r²SCAN gives Zr8Co3Ni (P422) a ΔE_f of -0.2 eV atom⁻¹.
PET-MAD-S 1.6 (machine-learned potential) predicts that rhombohedral As1 Li2 Rb1 (R-3m, no. 166) has a ΔE_f of -0.7 eV atom⁻¹.
GGA-PBEsol predicts that Cs2KAt3 (P-3m1) has a ΔE_f of -1.5 eV atom⁻¹.
r2SCAN+D3(BJ)-ATM gives AlNbO4 (F-43m) a ΔE_f of -2.9 eV atom⁻¹.
r²SCAN predicts that orthorhombic As3 Ga3 In2 N2 (Imm2, no. 44) has a ΔE_f of -0.2 eV atom⁻¹.
GGA-PBEsol gives cubic Nb1 W3 (Pm-3n, no. 223) a ΔE_f of 0.2 eV atom⁻¹.
DFT-LDA predicts that trigonal C4 Si3 Ti1 (P3m1, no. 156) has a ΔE_f of -0.2 eV atom⁻¹.
PBEsol+D3(BJ) predicts that tetragonal Au1 Cu1 Ge1 Se4 Zn1 (I-4, no. 82) (remark: doubtful: it includes the strain energy of another functional's geometry) has a ΔE_f of -0.2 eV atom⁻¹.
DFT-LDA gives Ge3SeTe2 (Immm) (remark: doubtful: it includes the strain energy of another functional's geometry) a ΔE_f of -0.1 eV atom⁻¹.
r²SCAN gives orthorhombic Ag1 Na2 O1 Rb1 S1 (Pmn21, no. 31) a ΔE_f of -1.0 eV atom⁻¹.
DFT-LDA gives tetragonal Mg3 Y2 Zr1 (P4/mmm, no. 123) a ΔE_f of 0.0 eV atom⁻¹.
r2SCAN+rVV10 predicts that tetragonal Ge1 Mg2 Sb4 Si1 (I-4, no. 82) has a ΔE_f of -0.1 eV atom⁻¹.
GGA-PBEsol gives tetragonal H1 Mg2 Sb1 (P4/nmm, no. 129) a ΔE_f of -0.2 eV atom⁻¹.
HSE predicts that Fr2PbCl4 (I4/mmm) has a ΔE_f of -1.7 eV atom⁻¹.
DFT-LDA gives triclinic Al1 As3 Cd1 Ge1 In1 Sb1 (P1, no. 1) a ΔE_f of -0.1 eV atom⁻¹.
r2SCAN+SOC predicts that tetragonal Bi4 Cd1 Pb2 Zn1 (I-4, no. 82) (remark: doubtful: it includes the strain energy of another functional's geometry) has a ΔE_f of 0.1 eV atom⁻¹.
r²SCAN predicts that cubic Pt1 Rh1 Y1 Zn1 (F-43m, no. 216) has a ΔE_f of -0.8 eV atom⁻¹.
r²SCAN predicts that tetragonal Sr2 Zn1 (I4/mmm, no. 139) has a ΔE_f of -0.1 eV atom⁻¹.
GGA-PBEsol gives hexagonal In1 Sn1 (P63/mmc, no. 194) a ΔE_f of 0.1 eV atom⁻¹.
PET-OMat-S (machine-learned potential) gives trigonal Ag1 Cu3 Hg2 (P-3m1, no. 164) a ΔE_f of 0.2 eV atom⁻¹.
optB88-vdW gives cubic Co3 Mn4 Ni1 (Im-3m, no. 229) (remark: doubtful: it includes the strain energy of another functional's geometry) a ΔE_f of 0.0 eV atom⁻¹.
optB86b-vdW gives tetragonal Al1 Au2 Mg1 (P4/mmm, no. 123) (remark: doubtful: it includes the strain energy of another functional's geometry) a ΔE_f of -0.5 eV atom⁻¹.
r²SCAN predicts that orthorhombic Ir1 Mo2 Rh1 (Pmm2, no. 25) has a ΔE_f of -0.3 eV atom⁻¹.
RPA@r2SCAN gives TiIrRhCu (F-43m) a ΔE_f of -0.5 eV atom⁻¹.